PBEsol ΔSCF on r2SCAN+rVV10 geometries run on adsorbate-free Co(0001), surface Co atom (bonded to H and 9 Co; level with the adsorbate-free surface's top heavy atom; one of 2 alike) beside reacted trisilylamine (split into H8NSi3 (on Co) and H (on Co)), adsorbed at an areal density of 1.19/nm² (remark: its lab check passed, but had no case like this; other products may be lower; about the mean of a spin-split line) finished: EB(Co 2p3/2) − EB(substrate Co 2p3/2) = -0.16 eV
r2SCAN ΔSCF on r2SCAN+rVV10 geometries run on (111)-oriented CoSi2 with a bare surface ending in the atomic planes Si, Co, Si, surface Co atom (bonded to 7 Si, and to Al of the adsorbate; 0.6 Å below the adsorbate-free surface's top heavy atom) beside intact adsorbed AlMe2Cl, adsorbed at an areal density of 0.91/nm² (remark: its lab check passed, but had no case like this; at best metastable, as a reacted form is lower) finished: EB(Co 2p3/2) − EB(substrate Co 2p3/2) = 0.01 eV, initial-state contribution to the substrate-referenced cobalt 2p3/2 binding-energy shift = 0.08 eV, screening component of the substrate-referenced cobalt 2p3/2 binding-energy shift = -0.07 eV